Computed values

[HSE06] interstitial H near the interface of SiO2 on Si0.75Ge0.25(110) strained to Si, 4.3 Å into the amorphous SiO2 from interface 1, bonded to 1 Si at charge +1, bonded to 1 Si at charge -1 (remark: one site in one model; its rebonding leaves an atom further out short of a bond; this method missed its lab check): ε(+1/-1) − E_VBM, Si0.75Ge0.25 = 0.42 eV, depth of the (+1/-1) level below the Si0.75Ge0.25 conduction band minimum = 0.47 eV, (+1/-1) charge transition level above the a-SiO2 VBM = 4.24 eV, E_C − E_t (+1/-1, a-SiO2) = 3.23 eV